First-principles data

Crystal  Space group  Functional  Result
SrGa₂  Imma  DFT (r2SCAN)  mean Bader basin volume (Sr) 19.8 Å³; mean Bader basin volume (Ga) 25.2 Å³
olivine LiMgAsO₄  -  r2SCAN shifted to the HSE06 gap  refractive index at long wavelengths 1.69; electronic permittivity 2.86; refractive index at 589 nm 1.71; birefringence at long wavelengths 0.067; birefringence at 589 nm 0.070; Abbe number 59